Calculated properties

We ran DFT-PBEsol on PrIr3B2 (P6/mmm, #191) (remark: 4f moments left out) and found that its magnetization M is 0.00 μB per atom.

We ran hybrid DFT (HSE06) on Sr2ZrSn(BO3)4 (R-3, #148) and found that its magnetization M is 0.00 μB per atom.